Simulation summary

Formula  Space group  Method  Bulk modulus [GPa]
trigonal lithium tantalum nitride (Li2TaN2)  P-3m1, #164  DFT (r2SCAN)  150